DFT results

Formula & Symmetry & Method & Result \\
\hline
hexagonal Mn$_2$N & P6$_3$/mmc & LAK & D(E) averaged from about 0.2 eV below to about 0.2 eV above E$_F$ 0.887 states/eV per atom \\
cubic TiIr$_2$Ga & Fm-3m & PBEsol & average volume per atom 14.2 A^3/atom \\